{"compound": "rocksalt CaS", "system": "biaxial ε_∥ = +0.8%, (111) plane", "method": "DFT-HSE06", "calculated lowest direct band-gap energy E_dir [eV]": 4.274, "expt.": "unstrained CaS (Fm-3m): smallest direct gap = 5.3 eV"}